Simulation summary

| Crystal | System | Functional | Remark | Result |
|---|---|---|---|---|
| Si(100)-(2×1), with one Cl on each dimer atom | etch step (*Ge)2SiCl2 + Cl(g) → (*Ge)SiCl3 + *Ge• (Cl• breaking the Si-Ge back bond, from the Si side; once the site has reacted with 1 Cl2; Ge in place of two of the site's Si neighbours), 1.18 nm² cell | transition-state theory on rev-vdW-DF2//r²SCAN+rVV10 | r2SCAN+rVV10 missed its lab check on barriers; includes the strain of a crowded layer; semilocal DFT tends to lower or remove radicals' barriers; the path was followed in a higher electronic state; the saddle may be that of another motion | log10(k/s⁻¹) from the adsorbed state at 25 °C 11.0; log10(k/s⁻¹) from the adsorbed state at 250 °C 11.5; log10(k/s⁻¹) from the adsorbed state at 600 °C 11.7 |
| otherwise hydrogen-terminated Si(001) 2x1 surface | reaction SiCl4(g) → SiCl3* + Cl* (dissociative adsorption; SiCl3 goes to the Ge atom and Cl to the Si atom) at the two atoms of one dimer (bare Si and bare Ge), periodic surface cell, 2.36 nm² | transition-state theory on ωB97M-V//r²SCAN+rVV10 | r2SCAN+rVV10 missed its lab check on barriers | log10(k/s⁻¹) from the adsorbed state at 800 °C 10.0; log10(k/s⁻¹) from the adsorbed state at 1000 °C 10.3 |